First-principles data

[LDA] silicon-doped ZrO2 in the polar Pca2_1 phase, Si on 3.12% of cation sites, zero stress, single Zr31SiO64 SQS, single domain, axis 1 ∥ long axis, axis 3 ∥ P (fluorite reference) (remark: not checked against measurements): elastic constant C44 = 80 GPa, elastic constant C55 = 80 GPa, elastic constant C66 = 116 GPa
[HSE06] an interstitial O2 molecule in amorphous In-Ga-Zn oxide (In:Ga:Zn = 4:2:3), at a site beside a void where it rests at charge 0 as a triplet O2 molecule, with O bonded to no metal, and O bonded to In at 2.58 Å (remark: a learned potential made the glass; not checked against measurements, and a related check on crystals missed; one site in one model): effective correlation energy U = 0.21 eV
[r2SCAN] β-Si3N4 (space group P63/m, hexagonal), nitrogen vacancy complexed with carbon substituting for silicon, charge +3, Cs symmetry, local vibrational mode: the highest of 2, mainly a stretch of N-C: share of the mode's kinetic energy (on the defect's C) = 0.63, share of the mode's kinetic energy (on an N 1.38 Å from the defect's C) = 0.22, share of the mode's kinetic energy (on an N 1.40 Å from the defect's C, the higher in share of 2 such) = 0.03, share of the mode's kinetic energy (on an N 1.40 Å from the defect's C, the lower in share of 2 such) = 0.03, angle of the motion from the c axis (for the defect's C) = 89 degrees
[transition-state theory with Eckart tunneling on PW6B95-D3(BJ)//ωB97X-D3(BJ)] metathesis reaction Co(CH2CHCH2)(CO)3 + BH3 → CoH(CO)3 + BH2CH2CHCH2 in the gas phase (remark: not checked against measurements): log10 of the rate constant in cm³ molecule⁻¹ s⁻¹ (100 °C, high-pressure limit) = -19.9, log10 of the rate constant in cm³ molecule⁻¹ s⁻¹ (200 °C, high-pressure limit) = -18.5, log10 of the rate constant in cm³ molecule⁻¹ s⁻¹ (300 °C, high-pressure limit) = -17.6, log10 of the rate constant in cm³ molecule⁻¹ s⁻¹ (400 °C, high-pressure limit) = -16.9
[LDA] P42/nmc-phase Hf0.5Zr0.5O2 whose cation sites are 6.25% Ho and whose O sites are 1.56% vacant, the vacancies compensating the dopant, relaxed lattice parameters and positions (zero stress), one Hf15Zr15Ho2O63 SQS, no configurational averaging (remark: not checked against measurements): shortest edge of the pseudocubic cell = 5.032 Å, middle edge of the pseudocubic cell = 5.043 Å, longest edge of the pseudocubic cell = 5.088 Å
[RPBE + defect scattering theory] CuAl (space group C2/m, monoclinic), magnesium substituting for copper, the 4i Cu position whose shortest interatomic distance is 2.38 Å, to Al, lattice parameter β = 125° (remark: not checked against measurements): residual resistivity in the dilute limit (averaged over directions) = 2.02 μΩ cm per at.%
[r2SCAN+rVV10] amorphous Al2O3 with 7.2 OH per nm², bis(ethylbenzene)molybdenum adsorbed on a full inhibitor layer of butylphosphonic acid (bound by BuPO3H2 + OH* → PC4H10O3* + H2O; 5.4 per nm²), 1.11 nm² cell (remark: not checked against measurements; crowded by its periodic images; one patch of a glass that a learned potential made; the reference layer relaxed to a lower form; the slab has a lower form): molecular adsorption energy (negative if bound) = -0.78 eV
[LAK on r2SCAN geometries] amorphous-phase Ga2O3, Ga atom (bonded to 4 O; 3.24 Å from the defect) at interstitial H (charge -1; as H on metal; nearest metals Ga at 1.5 Å, Ga at 2.9 Å, Ga at 2.9 Å, Ga at 3.0 Å and Ga at 3.0 Å) (remark: such values missed their lab check; a learned potential made the glass; usually not the lowest form at this charge; includes a lasting rearrangement of the glass): quadrupole coupling C_Q of ⁷¹Ga = 26.0 MHz